crystal	symmetry	case	functional	remark	result	experiment
SnGe3TeSe2S	Pm	1 + 1 superlattice	PBEsol0	-	theoretical energy band gap 1.7 eV	-
InTe	-	sheet	DFT-HSE06	-	valence band maximum below the vacuum level 5.8 eV	-
wurtzite GaAs	P63mc	-	GW (G₀W₀@PBE)	-	theoretical energy band gap 1.2 eV	GaAs (phase not stated): band gap = 1.43 eV (E0 gap)
Zr2S2SeTe	P3m1	-	PBE+D3(BJ)	-	enthalpy of formation -1.4 eV atom⁻¹	-
ZrTiS4	P-3m1	-	DFT (LDA)	-	enthalpy of formation -1.6 eV atom⁻¹	-
WMoSe2S2	P-6m2	4 + 4 superlattice	DFT (LDA)	-	mean atomic volume 18 Å^3/atom	-
Ru2Pt2GeSi3	Pm	-	MACE-MPA-0 (machine-learned potential)	-	mean atomic volume 15 Å^3/atom	-
PdCo4	C2/m	-	optB86b-vdW	doubtful: it includes the strain energy of another functional's geometry	enthalpy of formation 0.1 eV atom⁻¹	-
MnCoNi	I4mm	-	PET-OMat-S (machine-learned potential)	-	bulk modulus 95 GPa	-
InGaTe2	-	2D slab, two layers, turned 180°, Te over a hollow	SCAN	doubtful	conduction band minimum below the vacuum level 4.3 eV	-
Mn2RhCo	Fm-3m	-	rSCAN	-	electronic density of states near the Fermi level (within about 0.4 eV) 0.778 states/eV per atom; spin polarization around the Fermi energy 41.61 %; largest on-site spin moment 3.472 μB	-
GeC3	P-4m2	-	HSE06@PBE	-	theoretical energy band gap 2.3 eV	-
Mg3AsP	P3m1	1 + 1 superlattice	DFT-PBEsol	-	mean clamped-ion dielectric constant 10.11; static refractive index n(0) averaged over directions 3.180	-
SnPbZrRuO6	R3m	1 + 1 superlattice	DFT-PBE	-	mean atomic volume 14 Å^3/atom	-
H2Cd2O2BrCl	P3m1	2 + 2 superlattice	DFT-PBEsol	-	mean atomic volume 15 Å^3/atom	-
GaSb	-	2D slab, two layers, parallel, Sb over Ga	r²SCAN+D3(BJ)	-	theoretical energy band gap 0.0 eV	-